| formula | space group | case | theory | remark | net spin on all the Hf atoms [electrons] | net spin on all the O atoms [electrons] | net spin on all the S atoms [electrons] |
|---|---|---|---|---|---|---|---|
| monoclinic hafnium oxide | P2₁/c | S dopant on an O site paired with a S dopant on an O site, charge +1, spin 1/2, on the O site with 3 Hf at a mean 2.08 Å and the O site with 3 Hf at a mean 2.08 Å, about C1 symmetry | DFT-HSE06 | this charge is never the stable one | 0.09 | 0.15 | 0.77 |